Simulation summary

- HI/MoSi2(10-11) (hexagonal phase, Si termination): r2SCAN+rVV10//rev-vdW-DF2 (remark: the same calculation in rev-vdW-DF2 missed its lab check; some starts fell apart, so it may be short-lived) energy of adsorption (negative = exothermic) -0.32 eV